First-principles data

When Zn2CdSeTe2 (space group P3m1, No. 156) is calculated with Stillinger-Weber (force field), the shear modulus (Hill average) is 23.55 GPa, the Young's modulus (Hill average) is 61.88 GPa, the elastic constant C11 is 83.78 GPa, the elastic constant C12 is 38.97 GPa, the elastic constant C13 is 38.55 GPa and the elastic constant C33 is 100.4 GPa.
When RhGaS (rhodium gallium sulfide) (space group Pmn2_1, No. 31) is calculated with GAM, the shear modulus (Hill average) is 45.69 GPa, the Young's modulus (Hill average) is 112.4 GPa, the Poisson's ratio (Hill average) is 0.230, the longitudinal speed of sound in a polycrystal is 4.475 km/s and the transverse speed of sound in a polycrystal is 2.650 km/s.
When K4ZnSb2 (potassium zinc antimonide) (space group R-3m, No. 166) is calculated with PBEsol, the shear modulus (Hill average) is 5.80 GPa, the Young's modulus (Hill average) is 15.22 GPa, the elastic constant C11 is 24.54 GPa, the elastic constant C12 is 7.82 GPa and the elastic constant C13 is 5.86 GPa.
We ran PET-OMat-S (machine-learned potential) on Ti3NiN (space group Cmcm) and found that its shear modulus (Hill average) is 81.87 GPa, its Young's modulus (Hill average) is 211.4 GPa, its Poisson's ratio (Hill average) is 0.291, its longitudinal speed of sound in a polycrystal is 7.051 km/s, its transverse speed of sound in a polycrystal is 3.829 km/s and its elastic Debye temperature is 542.8 K.
When Cs2Li3At5 (space group C2/m) is calculated with PET-MAD-S 1.6 (machine-learned potential) (remark: doubtful: it relaxed to a cell whose proportions differ from the given one's by over 8%), the shear modulus (Hill average) is 4.22 GPa, the Young's modulus (Hill average) is 10.92 GPa, the Poisson's ratio (Hill average) is 0.295, the longitudinal speed of sound in a polycrystal is 1.701 km/s, the transverse speed of sound in a polycrystal is 0.918 km/s and the elastic Debye temperature is 86.18 K.
When intermetallic BaY3Pd (space group Pm-3m, No. 221) is calculated with PET-OMAD-S (machine-learned potential), the shear modulus (Hill average) is 22.97 GPa, the Young's modulus (Hill average) is 58.67 GPa, the elastic constant C11 is 87.17 GPa, the elastic constant C12 is 22.20 GPa, the elastic constant C44 is 18.16 GPa and the Poisson's ratio (Hill average) is 0.277.
When intermetallic Na2SrMgBi2 (space group P-4m2, No. 115) is calculated with MACE-MPA-0 (machine-learned potential), the shear modulus (Hill average) is 9.55 GPa, the Young's modulus (Hill average) is 24.78 GPa, the elastic constant C11 is 34.13 GPa, the elastic constant C12 is 10.58 GPa, the elastic constant C13 is 14.25 GPa and the elastic constant C33 is 38.51 GPa.
When La6CoO12 (space group R-3) is calculated with PBEsol, the shear modulus (Hill average) is 40.61 GPa, the Young's modulus (Hill average) is 110.0 GPa, the elastic constant C11 is 183.4 GPa, the elastic constant C12 is 110.9 GPa, the elastic constant C13 is 87.34 GPa and the elastic constant C33 is 193.7 GPa.
When Cu5InP (copper indium phosphide) (space group P4/mmm, No. 123) is calculated with PET-OMat-S (machine-learned potential), the shear modulus (Hill average) is 36.56 GPa, the Young's modulus (Hill average) is 98.76 GPa, the elastic constant C11 is 160.3 GPa, the elastic constant C12 is 79.37 GPa, the elastic constant C13 is 88.42 GPa and the elastic constant C33 is 160.6 GPa.
We ran PBEsol on AgCs2GaF6 (silver cesium gallium fluoride) (space group P-3m1, No. 164) and found that its shear modulus (Hill average) is 7.51 GPa, its Young's modulus (Hill average) is 19.37 GPa, its elastic constant C11 is 28.37 GPa, its elastic constant C12 is 9.72 GPa and its elastic constant C13 is 1.08 GPa.
When Hg2Cd4S3Te3 (space group Cm, No. 8) is calculated with PET-OMAD-S (machine-learned potential), the shear modulus (Hill average) is 11.73 GPa, the Young's modulus (Hill average) is 32.48 GPa, the Poisson's ratio (Hill average) is 0.385, the longitudinal speed of sound in a polycrystal is 3.161 km/s, the transverse speed of sound in a polycrystal is 1.367 km/s and the elastic Debye temperature is 149.1 K.
When Sn6SiO8 (space group F-43m) is calculated with PBEsol, the shear modulus (Hill average) is 21.29 GPa, the Young's modulus (Hill average) is 54.71 GPa, the elastic constant C11 is 61.54 GPa, the elastic constant C12 is 32.87 GPa and the elastic constant C44 is 27.75 GPa.
When cristobalite-like boron orthophosphate (at 8 GPa) is calculated with r2SCAN, the shear modulus (Hill average) is 72.96 GPa, the Young's modulus (Hill average) is 173.9 GPa, the elastic constant C11 is 185.9 GPa, the elastic constant C12 is -15.31 GPa and the elastic constant C13 is 90.03 GPa.
When intermetallic Ti2TaAl3 (space group Cmmm, No. 65) is calculated with PET-MAD-S 1.6 (machine-learned potential), the shear modulus (Hill average) is 60.12 GPa, the Young's modulus (Hill average) is 154.7 GPa, the Poisson's ratio (Hill average) is 0.286, the longitudinal speed of sound in a polycrystal is 5.737 km/s, the transverse speed of sound in a polycrystal is 3.139 km/s and the elastic Debye temperature is 411.6 K.
We ran rVV10 on TiBr2Cl (space group P1, No. 1) and found that its shear modulus (Hill average) is 12.00 GPa, its Young's modulus (Hill average) is 30.42 GPa, its largest spin moment on one atom is 0.830 μB and its Poisson's ratio (Hill average) is 0.268.
We ran rVV10 on VNIBr3 (space group P-1, No. 2) and found that its shear modulus (Hill average) is 5.15 GPa, its Young's modulus (Hill average) is 13.99 GPa and its Poisson's ratio (Hill average) is 0.358.